crystal, case, theory, remark, result
amorphous Ta₂O₅ with 4.7 OH/nm², "reaction O-H* + Ru(C6H6)(chd) → O-Ru(chd)(C6H6·H)* (Ru(C6H6)(chd) = (benzene)(1,3-cyclohexadiene)ruthenium), surface cell area 1.27 nm², p = 10 Pa", transition-state theory on HSE06-D3(BJ)//r2SCAN+rVV10, r2SCAN+rVV10 missed its lab check on sticking probabilities; a lower path may exist; one patch of a glass that a learned potential made; the slab has a lower form; with estimated vibrations, log10(k/s⁻¹) from the adsorbed state at 250 °C -2.4
"methylated amorphous SiO2 (a model of SiOCH), with 2.8 Si-CH3 and 1.4 OH per nm²", "reaction O-H* + MoCl5 → O-MoCl4* + HCl at a full inhibitor layer of butylphosphonic acid (bound by BuPO3H2 + OH* → PC4H10O3* + H2O; 0.7 per nm²), 1.45 nm² cell, gas at 10 Pa", transition-state theory on HSE06-D3(BJ)//r2SCAN+rVV10, not checked against measurements; one patch of a glass that a learned potential made; the slab may have a lower form; with estimated vibrations, log10(k/s⁻¹) from the adsorbed state at 400 °C -9.8
amorphous Si3N4 with 4.3 NH2 and 4.3 NH per nm², "reaction N-[C4H8O]* + Mo(NtBu)2(NMe2)2 → N-Mo(NtBu)2(NMe2)* + [C4H8O]NMe2* (Mo(NtBu)2(NMe2)2 = bis(tert-butylimido)bis(dimethylamido)molybdenum) at a full inhibitor layer of butanal (bound by butanal → C4H8O*; 0.9 per nm²), 1.16 nm² cell, gas at 10 Pa", transition-state theory on rev-vdW-DF2//r2SCAN+rVV10, "not checked against measurements; crowded by its periodic images; from a constrained structure, not a true saddle; its edge-sharing tetrahedra may be unusually reactive; one patch of a glass that a learned potential made; the slab has a lower form; with estimated vibrations", log10(k/s⁻¹) from the adsorbed state at 250 °C -38.5
"Si(100)-(2×1), with one H on each dimer atom", "reaction Si-H* + HfCp(OMe)3 → Si-Hf(C5H5)(OMe)2* + MeOH (HfCp(OMe)3 = (cyclopentadienyl)trimethoxohafnium), 1.18 nm² cell, gas at 10 Pa", transition-state theory on HSE06-D3(BJ)//r2SCAN+rVV10, r2SCAN+rVV10 missed its lab check on sticking probabilities; with estimated vibrations, log10(k/s⁻¹) from the adsorbed state at 250 °C 1.2
bare W(110), "reaction HfCl4 → HfCl3* + Cl* at a full inhibitor layer of iodoethane (bound by EtI → C2H4* + I* + ½ H2; 2.7 per nm²), less one molecule per cell,, 1.48 nm² cell, gas at 10 Pa", transition-state theory on optB88-vdW//r2SCAN+rVV10, "not checked against measurements; a lower path may exist; from a constrained structure, not a true saddle; the inhibitors move aside, over an unknown barrier; the reference layer relaxed to a lower form; the top may be a constrained point on the way into the layer; with estimated vibrations", log10(k/s⁻¹) from the adsorbed state at 250 °C 2.9
amorphous HfO2 with 6.7 OH per nm², "reaction O-H* + Hf(MeCp)2Me2 → O-Hf(MeCp)Me2* + MeCpH (Hf(MeCp)2Me2 = dimethylbis(methylcyclopentadienyl)hafnium) at a full inhibitor layer of bis(dimethylamino)dimethylsilane (bound by SiMe2(NMe2)2 + H* → SiC4H12N* + C2H7N; 1.7 per nm²), less one molecule per cell,, 1.19 nm² cell, gas at 10 Pa", transition-state theory on ωB97M-V//r2SCAN+rVV10, not checked against measurements; an unconfirmed saddle; one patch of a glass that a learned potential made; with estimated vibrations, log10(k/s⁻¹) from the adsorbed state at 250 °C -13.8
bare ruthenium(0001), "reaction [C6H17N2Si]* + MoO2Cl2 → Cl* + [C6H17N2Si]MoO2Cl* at a full inhibitor layer of bis(dimethylamino)dimethylsilane (bound by SiMe2(NMe2)2 → SiC6H17N2* + ½ H2; 1.9 per nm²), surface cell area 1.57 nm², p = 10 Pa", transition-state theory on rev-vdW-DF2//r2SCAN+rVV10, "not checked against measurements; from a constrained structure, not a true saddle; the adsorbed precursor is ionized, so this holds only at about one per cell; with estimated vibrations", log10(k/s⁻¹) from the adsorbed state at 400 °C 3.9
amorphous Al2O3 with 7.2 OH per nm², "reaction O-H* + WF6 → O-WF5* + HF at a full inhibitor layer of aniline (bound by aniline + OH* → C6H6N* + H2O; 4.5 per nm²), less one molecule per cell,, 1.11 nm² cell, gas at 10 Pa", transition-state theory on optB88-vdW//r2SCAN+rVV10, "not checked against measurements; from a constrained structure, not a true saddle; one patch of a glass that a learned potential made; the slab has a lower form; the true top may be higher; with estimated vibrations", log10(k/s⁻¹) from the adsorbed state at 400 °C 0.4
bare copper(111), "reaction [C6H5S]* + Ru(EtCp)2 → EtCp* + [C6H5S]Ru(EtCp) (Ru(EtCp)2 = bis(ethylcyclopentadienyl)ruthenium) at a full inhibitor layer of benzenethiol (bound by PhSH → C6H5S* + ½ H2; 5.4 per nm²), less one molecule per cell,, surface cell area 1.48 nm², p = 10 Pa", transition-state theory on optB88-vdW//r2SCAN+rVV10, "not checked against measurements; a higher saddle may lie on the way; an inhibitor lifts off the surface, over an unknown barrier; from a constrained structure, not a true saddle; with estimated vibrations", log10(k/s⁻¹) from the adsorbed state at 250 °C -15.6
"hydroxylated monoclinic ZrO2(-111), with 4.5 bridging OH per nm²", "reaction [C5H13O2Si]* + HfCl4 → Cl* + [C5H13O2Si]HfCl3* at a full inhibitor layer of trimethoxy(propyl)silane (bound by Si(nPr)(OMe)3 + H* → SiC5H13O2* + CH4O; 2.3 per nm²), less one molecule per cell,, 1.33 nm² cell, gas at 10 Pa", transition-state theory on HSE06-D3(BJ)//r2SCAN+rVV10, not checked against measurements; with estimated vibrations, log10(k/s⁻¹) from the adsorbed state at 250 °C -20.4
amorphous TiO₂ with 4.1 OH/nm², "reaction Hf(MeCp)2Me(OMe) → Hf(MeCp)2(OMe)* + Me* (Hf(MeCp)2Me(OMe) = methoxo(methyl)bis(methylcyclopentadienyl)hafnium), surface cell area 1.46 nm², p = 10 Pa", transition-state theory on rev-vdW-DF2//r2SCAN+rVV10, this method missed its lab check on sticking probabilities; a lower path may exist; one patch of a glass that a learned potential made; the saddle covers only part of the step; with estimated vibrations, log10(k/s⁻¹) from the adsorbed state at 250 °C 4.8
amorphous InGaZnO₄ with 6.9 OH/nm², "reaction O-H* + Ru(EtCp)2 → O-Ru(EtCp)* + EtCpH (Ru(EtCp)2 = bis(ethylcyclopentadienyl)ruthenium) at a full inhibitor layer of butanethiol (bound by BuSH + OH* → C4H9S* + H2O; 5.2 per nm²), surface cell area 1.16 nm², p = 10 Pa", transition-state theory on HSE06-D3(BJ)//r2SCAN+rVV10, "not checked against measurements; from a constrained structure, not a true saddle; one patch of a glass that a learned potential made; the slab has a lower form; with estimated vibrations", log10(k/s⁻¹) from the adsorbed state at 250 °C -51.6